Calculated properties

tantalum antimonide Ta3Sb (#223), (211) facet, top layer Ta, then TaSb
functional: DFT-r2SCAN
tensile surface stress τ averaged over in-plane directions: 1.9 N/m

Sr13Rh2 intermetallic (#2), (111) facet, top layer Sr, then Sr, Sr, Sr, Sr, Sr and Rh
functional: DFT-r2SCAN
tensile surface stress τ averaged over in-plane directions: 0.1 N/m

stephanite (Ag5SbS4), (100) facet, top layer S, then 2 Ag
functional: DFT-r2SCAN
tensile surface stress τ averaged over in-plane directions: 0.1 N/m

ThP2 (Pnma), (102) surface, ending in half a plane of P over P
functional: DFT-r2SCAN
tensile surface stress τ averaged over in-plane directions: 0.3 N/m

bismuth aluminum iridium oxide BiAlIrO6 (#163), (10-10) facet, top layer half a layer of Bi2O4, then AlIr
functional: DFT-r2SCAN
tensile surface stress τ averaged over in-plane directions: -0.7 N/m

(001) La2C2Cl surface (#15), top layer half a layer of Cl, then La
functional: DFT-r2SCAN
tensile surface stress τ averaged over in-plane directions: 0.6 N/m

HfAu3 intermetallic (#59), (010) facet, top layer half a layer of Au, then HfAu
functional: DFT-r2SCAN
tensile surface stress τ averaged over in-plane directions: 0.8 N/m

silver cadmium indium sulfide AgCd2InS4 (#8), (010) facet, top layer AgCd2InS4, then AgCd2InS4
functional: r²SCAN+rVV10
tensile surface stress τ averaged over in-plane directions: 0.3 N/m

(210) dicobalt germanide surface (#62), top layer CoGe, then Co
functional: DFT-r2SCAN
tensile surface stress τ averaged over in-plane directions: 3.0 N/m

(001) CuGa2AsSe2 surface (#119), top layer half a layer of Cu, then Se
functional: DFT-r2SCAN
tensile surface stress τ averaged over in-plane directions: 0.0 N/m

La4Pd10In21 intermetallic (#12), (001) facet, top layer half a layer of In, then In
functional: DFT-r2SCAN
tensile surface stress τ averaged over in-plane directions: 1.1 N/m

Sr2Pd intermetallic (#62), (100) facet, top layer Sr, then Sr and Pd
functional: DFT-r2SCAN
tensile surface stress τ averaged over in-plane directions: 1.4 N/m

ScAs3S6 (P21/m), (001) surface, ending in S (out of AsS2) over AsS (out of AsS2) and As
functional: r²SCAN+rVV10
tensile surface stress τ averaged over in-plane directions: 0.3 N/m

Ca2AuN (Cmcm), (021) surface, ending in CaAu over N
functional: DFT-r2SCAN
tensile surface stress τ averaged over in-plane directions: 0.6 N/m

CaLa2C (P-3m1), (10-11) surface, ending in half a plane of Ca over La
functional: DFT-r2SCAN
tensile surface stress τ averaged over in-plane directions: 0.6 N/m

FeCoAl2 (I4/mmm), (112) surface, ending in FeCoAl2 over FeCoAl2
functional: DFT-r2SCAN
tensile surface stress τ averaged over in-plane directions: 1.7 N/m

NbNiB (Cmcm), (010) surface, ending in Ni over Nb
functional: DFT-r2SCAN
tensile surface stress τ averaged over in-plane directions: 2.9 N/m

yttrium iron silicide YFe2Si2 (#139), (103) facet, top layer Fe, then Si
functional: DFT-r2SCAN
tensile surface stress τ averaged over in-plane directions: 0.6 N/m

tantalum sulfide TaS5 (#11), (012) facet, top layer half a layer of S, then S, Ta, S, S, S, half a layer of S and S
functional: r²SCAN+rVV10
tensile surface stress τ averaged over in-plane directions: 0.3 N/m

(10-10) AlB2-type manganese diboride surface, top layer half a layer of Mn, then B
functional: DFT-r2SCAN
tensile surface stress τ averaged over in-plane directions: 2.5 N/m

(101) orthorhombic Ni3Sn2 surface, top layer Sn, then 2 Ni
functional: DFT-r2SCAN
tensile surface stress τ averaged over in-plane directions: 2.0 N/m

(101) Ge5TeSe4 surface (#12), top layer Ge5TeSe4, then Ge5TeSe4
functional: DFT-r2SCAN
tensile surface stress τ averaged over in-plane directions: -1.1 N/m

strontium palladium oxide Sr2PdO3 (#71), (101) facet, top layer Sr, then O
functional: DFT-r2SCAN
tensile surface stress τ averaged over in-plane directions: 0.5 N/m

VCrB3 (Cmcm), (001) surface, ending in VCrB3 over VCrB3
functional: DFT-r2SCAN
tensile surface stress τ averaged over in-plane directions: 3.5 N/m